DFT results

hexagonal Hf4ZnC2Bi (P-6m2) was studied in r²SCAN, where its nearest-neighbour Hf–C distance equals 2.27 Å, its nearest-neighbour Hf–Zn distance equals 2.95 Å and its nearest-neighbour Hf–Bi distance equals 3.11 Å. Within r²SCAN, orthorhombic La3NiAu3 (Imm2) is found to have a nearest-neighbour Ni–Au distance of 2.50 Å, a nearest-neighbour La–Ni distance of 2.79 Å, a NN Au–Au separation of 2.95 Å and a nearest-neighbour La–Au distance of 3.12 Å. Within r²SCAN+rVV10, hexagonal Dy6CoTe2 (P-62m) is found to have a nearest-neighbour Dy–Co distance of 2.76 Å and a nearest-neighbour Dy–Te distance of 3.20 Å. tetragonal MgCrSe2 (P4/mmm) was studied in r²SCAN, where its nearest-neighbour Cr–Se distance equals 2.70 Å and its nearest-neighbour Mg–Se distance equals 2.70 Å. Within r²SCAN, cubic HfMn4Al (F-43m) is found to have a NN Mn–Mn separation of 2.45 Å, a nearest-neighbour Mn–Al distance of 2.90 Å and a nearest-neighbour Hf–Mn distance of 2.91 Å. Within r²SCAN+rVV10, triclinic C22H16Cl4CuS18 (P-1) is found to have a nearest-neighbour C–H distance of 1.08 Å, a NN C–C separation of 1.34 Å, a nearest-neighbour C–S distance of 1.66 Å and a nearest-neighbour Cu–Cl distance of 2.27 Å. Within r²SCAN+rVV10, orthorhombic RbTl4I5 (Immm) is found to have a nearest-neighbour Tl–I distance of 3.47 Å and a nearest-neighbour Rb–I distance of 3.51 Å. tetragonal Ru2HfAl (P4/mmm) was studied in r²SCAN, where its nearest-neighbour Ru–Al distance equals 2.70 Å and its nearest-neighbour Ru–Hf distance equals 2.70 Å. monoclinic K3YNp2Te6 (C2/m) was studied in r²SCAN+rVV10, where its nearest-neighbour Y–Te distance equals 3.11 Å, its nearest-neighbour Np–Te distance equals 3.17 Å and its nearest-neighbour K–Te distance equals 3.48 Å. trigonal Ba2Ag12Sb7 (P-3) was studied in r²SCAN, where its nearest-neighbour Ag–Sb distance equals 2.82 Å and its nearest-neighbour Ba–Sb distance equals 3.51 Å. Within r²SCAN, orthorhombic CuMg14AlO16 (Pmmm) is found to have a nearest-neighbour Al–O distance of 1.83 Å, a nearest-neighbour Mg–O distance of 2.00 Å and a nearest-neighbour Cu–O distance of 2.09 Å. MnFe4 (Fmmm) was studied in r²SCAN, where its NN Fe–Fe separation equals 2.47 Å and its NN Mn–Mn separation equals 2.51 Å. Within r²SCAN, cubic La2ZnSi (Fm-3m) is found to have a nearest-neighbour La–Si distance of 3.22 Å and a nearest-neighbour La–Zn distance of 3.22 Å. monoclinic C11H9F2N3O2 (P21) was studied in r²SCAN+rVV10, where its nearest-neighbour C–H distance equals 1.08 Å, its nearest-neighbour C–O distance equals 1.22 Å, its NN N–N separation equals 1.30 Å, its nearest-neighbour C–N distance equals 1.34 Å, its nearest-neighbour C–F distance equals 1.35 Å and its NN C–C separation equals 1.38 Å. Within r²SCAN, Na3CuF7 (Cm) is found to have a nearest-neighbour Cu–F distance of 1.88 Å and a nearest-neighbour Na–F distance of 2.17 Å. TlAg2TaS4 (Ama2) was studied in r²SCAN+rVV10, where its nearest-neighbour Ta–S distance equals 2.28 Å, its nearest-neighbour Ag–S distance equals 2.50 Å and its nearest-neighbour Tl–S distance equals 3.17 Å. SrLa2Rh4As4 (Pmmm) was studied in r²SCAN, where its nearest-neighbour Rh–As distance equals 2.40 Å, its nearest-neighbour La–As distance equals 3.18 Å and its nearest-neighbour Sr–Rh distance equals 3.26 Å. Within r²SCAN+rVV10, tetragonal LaAsTe (P4/nmm) is found to have a NN As–As separation of 3.00 Å and a nearest-neighbour La–Te distance of 3.20 Å. hexagonal LaPd6Al4 (P-6m2) was studied in r²SCAN, where its nearest-neighbour Pd–Al distance equals 2.52 Å and its nearest-neighbour La–Pd distance equals 3.21 Å. Within r²SCAN, tetragonal Ti2ReB2 (P4/mbm) is found to have a NN B–B separation of 1.82 Å, a nearest-neighbour Ti–B distance of 2.37 Å and a nearest-neighbour Re–B distance of 2.41 Å. trigonal Ni10ZnP3 (P-3m1) was studied in r²SCAN, where its nearest-neighbour Ni–P distance equals 2.18 Å, its NN Ni–Ni separation equals 2.24 Å and its nearest-neighbour Ni–Zn distance equals 2.35 Å. orthorhombic AlBr2Cl (Amm2) was studied in r²SCAN+rVV10, where its nearest-neighbour Al–Cl distance equals 2.33 Å and its nearest-neighbour Al–Br distance equals 2.49 Å. Within r²SCAN, lautarite (Ca(IO3)2) is found to have a nearest-neighbour I–O distance of 1.80 Å and a nearest-neighbour Ca–O distance of 2.35 Å. Within r²SCAN, tetragonal Sc5Ni4Au (P4/mmm) is found to have a nearest-neighbour Sc–Ni distance of 2.73 Å and a nearest-neighbour Sc–Au distance of 2.92 Å. Within r²SCAN, orthorhombic Ti4FeRu3 (Pmmm) is found to have a nearest-neighbour Ti–Fe distance of 2.59 Å and a nearest-neighbour Ti–Ru distance of 2.62 Å. BaTb2PdO5 (P4/mbm) was studied in r²SCAN, where its nearest-neighbour Pd–O distance equals 2.00 Å, its nearest-neighbour Tb–O distance equals 2.23 Å and its nearest-neighbour Ba–O distance equals 2.93 Å. orthorhombic SrBi2Se4 (Cmcm) was studied in r²SCAN+rVV10, where its nearest-neighbour Bi–Se distance equals 2.82 Å and its nearest-neighbour Sr–Se distance equals 3.02 Å. Within r²SCAN+rVV10, monoclinic C16H16Se2 (P21/c) is found to have a nearest-neighbour C–H distance of 1.08 Å, a NN C–C separation of 1.38 Å and a nearest-neighbour C–Se distance of 1.96 Å. Within r²SCAN, Mg5Pd (P-62m) is found to have a NN Mg–Mg separation of 2.87 Å and a nearest-neighbour Mg–Pd distance of 2.93 Å. chalcopyrite ZnSiSb2 was studied in r²SCAN+rVV10, where its nearest-neighbour Si–Sb distance equals 2.59 Å and its nearest-neighbour Zn–Sb distance equals 2.62 Å. Within r²SCAN, monoclinic LiTl3Te2S6 (C2/m) is found to have a nearest-neighbour Te–S distance of 2.65 Å, a nearest-neighbour Li–S distance of 2.67 Å and a nearest-neighbour Tl–S distance of 3.14 Å. Within r²SCAN+rVV10, monoclinic Ca2In2Bi3 (C2/m) is found to have a nearest-neighbour In–Bi distance of 3.02 Å and a nearest-neighbour Ca–Bi distance of 3.20 Å.